DFT results

formula	functional	remark	φ_Bp [eV]
Y on top of a-HfSiO4	r2SCAN with HSE06 band edges	a learned potential made the glass; doubtful	5.11